Calculated properties

crystal	case	theory	thermodynamic threshold energy at 0 K [eV]
dissociative ionization of gaseous C2H4 into C2H3 + H⁺ + 2 e⁻ by electron impact	parent molecule: ethylene	CCSD(T)//ωB97X-D3(BJ)	18.30